Simulation summary

Task: estimate the CCSD(T)//ωB97X-D3(BJ) result for dissociative electron ionisation of an isolated GeBrI molecule giving neutral GeI, Br⁺ and 2 outgoing electrons (remark: not checked against measurements).
Answer: thermodynamic energy threshold E_thr at 0 K 14.96 eV